LDA run on rhombohedral Li3BiTe3 (space group R3c) finished: mean electron mass = 0.36 electron masses